amorphous oxide of In and Ga in the atomic ratio 2:1, hydroxyl's O at interstitial H (charge -1; with two electrons trapped on metals); r2SCAN (remark: such values missed their lab check; a learned potential made the glass; some sites may ionize in a larger cell; some sites aren't minima in HSE06; some sites include a lasting rearrangement of the glass; most sites are probably less stable than at charge +1); mean magnitude of the ¹⁷O quadrupolar coupling constant C_Q over 8 sites 4.93 MHz; minimum absolute nuclear quadrupole coupling constant C_Q of oxygen-17 among 8 sites 3.68 MHz; unsigned ¹⁷O QCC (C_Q), max. over 8 sites 6.82 MHz; spread (1 s.d.) in the absolute value of the nuclear quadrupole coupling constant C_Q of ¹⁷O among 8 sites 1.23 MHz
hydroxylated monoclinic HfO2(-111) surface with terminal and bridging OH densities of 2.3 and 2.3 nm⁻², respectively, reaction O-H* + O-Hf(NEt2)3* → (O)2Hf(NEt2)2* + HNEt2 (later ligand exchange; following O-H* + Hf(NEt2)4 → O-Hf(NEt2)3* + HNEt2; the grafted Hf is bonded to two O of the surface), 1.31 nm² cell; r2SCAN+rVV10 (remark: this method missed its lab check on barriers; a higher saddle may lie on the way); barrier height 0.71 eV; reverse activation barrier measured from the adsorbed final state 0.43 eV; energetic span δE, max(E_j − E_i) with state j after state i, desorption included 1.22 eV
polar Pca2₁ phase of Hf0.5Zr0.5O2 with 6.25 cat.% Gd and compensating vacancies on 1.56% of O sites, (001) film at -1% biaxial strain, one quasi-random Hf15Zr15Gd2O63 cell; r2SCAN (remark: not checked against measurements); mean strain-clamped static permittivity, electronic plus ionic 22.9; κ along the surface normal of the film (static, fixed strain) 25.1; average ion-clamped dielectric constant ε_∞ 4.82; static dielectric constant along the long a axis at fixed strain 19.8; constant-strain static dielectric constant, b-axis component 23.8; clamped static relative permittivity along the polar axis c 25.1
R3m InGaZnO4 with Ge substituted for 6.25% of the In atoms (7.7×10²⁰ cm⁻³), crystal with Ga and Zn in separate layers, periodic array of neutral dopants, at the undoped r2SCAN lattice, no spin-orbit coupling; LAK on r2SCAN geometries (remark: not checked against measurements); doped-to-undoped band velocity ratio at the Fermi surface, corrected for supercell band folding 0.99; spectral weight of the unfolded band at the Fermi surface 97 %; contribution of germanium orbitals to the band on the Fermi surface (FS) 2.5 %; projected weight of the undoped band on the atom to be replaced, at the Fermi surface 1.8 %